| crystal | symmetry | case | theory | remark | E_surf [J/m^2] |
|---|---|---|---|---|---|
| tetragonal Fe3B | I-4 | (110) surface | r²SCAN | - | 2.34 |
| hexagonal ScMgIn (11-20) surface | P6_3/mmc | - | r²SCAN | - | 1.05 |
| monoclinic CdSbAs (001) surface | C2 | - | r2SCAN+rVV10 | may be polar | 0.78 |
| CoAs2O6 | P-31m | (10-12) surface | r²SCAN | - | 0.84 |
| Ta3Se2 | I4/mmm | (001) surface | r2SCAN+rVV10 | - | 0.25 |
| B-site ordered inverse spinel NiFe2O4 (210) surface | P4_122 | - | r2SCAN+U | - | 1.59 |
| cubic Ni7O8 (100) surface | Fm-3m | - | r2SCAN+U | - | 1.22 |
| monoclinic Bi2(SO3)2(SO4) | C2/c | (310)-oriented surface | r²SCAN | - | 0.27 |
| RbUO3 | Pm-3m | (310) surface | r²SCAN | - | 0.99 |
| tetragonal PH4Br (101) surface | P4/nmm | - | r2SCAN+rVV10 | - | 0.34 |
| tetragonal Nb3Al2 (211) surface | P4/mbm | - | r²SCAN | - | 2.30 |
| antifluorite Rb2O | Fm-3m | (110) surface | r²SCAN | - | 0.28 |
| NaTlBi2 | P4/mmm | (211) surface | r²SCAN | perhaps lowered by a distortion | 0.28 |
| tetragonal Ti4Co4Ge7 (211) surface | I4/mmm | spin polarization neglected | r²SCAN | - | 1.76 |
| orthorhombic Ti4SiC2 (001) surface | Cmcm | - | r²SCAN | - | 2.31 |
| half-Heusler LiMgSb | F-43m | (110) surface | r²SCAN | - | 0.15 |
| monoclinic AgFe(SeO4)2 (001) surface | C2/m | - | r2SCAN+U | - | 0.32 |
| Ruddlesden-Popper Sr2SnO4 | I4/mmm | (001) surface | r²SCAN | - | 0.88 |
| LiMnFeO4 | Imma | (110) surface | r2SCAN+U | - | 1.10 |
| monoclinic KBi5S8 (20-1) surface | C2/m | - | r²SCAN | - | 0.15 |
| cubic TaGe (100) surface | P2_13 | - | r²SCAN | - | 2.01 |
| tetragonal PrMnCoSi2 (105) surface | I-4m2 | - | r²SCAN | - | 1.59 |
| CrMnB2 | Amm2 | (001) surface | r²SCAN | - | 2.60 |
| tetragonal Hf3Cu4 (107) surface | I4/mmm | - | r²SCAN | - | 2.02 |
| rhombohedral Pt2Se3 (0001) surface | R-3m | - | r2SCAN+rVV10 | - | 0.22 |
| hexagonal Ti3GeN2 (10-11) surface | P6_3/mmc | - | r²SCAN | - | 1.74 |
| orthorhombic HCl (110) surface | Cmc2_1 | - | r2SCAN+rVV10 | - | 0.10 |
| rhombohedral TiVO3 (01-12) surface | R-3 | - | r²SCAN | - | 1.39 |
| Tl2Sr(CO3)2 | R-3m | (0001) surface | r²SCAN | - | 0.14 |
| monoclinic Sr(H2PO2)2 (100) surface | C2/c | - | r²SCAN | - | 0.02 |
| ScPd2Si2 | I4/mmm | (116) surface | r²SCAN | - | 1.46 |
| monoclinic MoMnAs2 (10-1) surface | P2_1/m | - | r²SCAN | - | 1.17 |